Calculated properties

## RhAg4Zn5 (space group P4/mmm)
r²SCAN results
width of hyperbolic range: 0.00 eV
mean interband ε2 from 800 to 2500 nm: 34

## Sr₂MgCu₂Zn (space group Ibam, orthorhombic)
r²SCAN results
width of hyperbolic range: 0.00 eV
mean interband ε2 from 800 to 2500 nm: 31

## Pd₅P₂ (space group C2/c, monoclinic)
r²SCAN results
width of hyperbolic range: 0.00 eV
mean interband ε2 from 800 to 2500 nm: 41

## Y₂Ni₂Al (space group Cmmm, orthorhombic)
r²SCAN results
width of hyperbolic range: 0.00 eV
mean interband ε2 from 800 to 2500 nm: 34

## CaMg₄In₅ (space group P4/mmm, tetragonal)
r²SCAN results
width of hyperbolic range: 0.00 eV
mean interband ε2 from 800 to 2500 nm: 47

## SrCuIn (space group P2₁/m, monoclinic)
r²SCAN results
width of hyperbolic range: 0.00 eV
mean interband ε2 from 800 to 2500 nm: 24

## La₄Mg₃Co (space group P4/mmm, tetragonal)
r²SCAN results
width of hyperbolic range: 0.00 eV
mean interband ε2 from 800 to 2500 nm: 36

## Sr₄Mg₃Ir₂ (space group C2/m, monoclinic)
r²SCAN results
width of hyperbolic range: 0.00 eV
mean interband ε2 from 800 to 2500 nm: 30

## Sc₆Ir₅Al (space group Immm, orthorhombic)
r²SCAN results
width of hyperbolic range: 0.00 eV
mean interband ε2 from 800 to 2500 nm: 70

## MgRh₃In₂ (space group P3̄m1, trigonal)
r²SCAN results
width of hyperbolic range: 0.00 eV
mean interband ε2 from 800 to 2500 nm: 25

## La₄Ru₂Ag₅ (space group P2/m, monoclinic)
r²SCAN results
width of hyperbolic range: 0.00 eV
mean interband ε2 from 800 to 2500 nm: 37

## Ca₃La₃Ni₄ (space group Amm2, orthorhombic)
r²SCAN results
width of hyperbolic range: 0.00 eV
mean interband ε2 from 800 to 2500 nm: 40

## Sr2Rh5Ga4 (space group Fmmm)
r²SCAN results
width of hyperbolic range: 0.00 eV
mean interband ε2 from 800 to 2500 nm: 40

## Sc₇Mg₂ (space group P3̄1m, trigonal)
r²SCAN results
width of hyperbolic range: 0.00 eV
mean interband ε2 from 800 to 2500 nm: 40

## Y₂HfIr₂In₃ (space group Amm2, orthorhombic)
r²SCAN results
width of hyperbolic range: 0.00 eV
mean interband ε2 from 800 to 2500 nm: 49

## ScZr2NiAg2Al3 (space group Amm2)
r²SCAN results
width of hyperbolic range: 0.00 eV
mean interband ε2 from 800 to 2500 nm: 37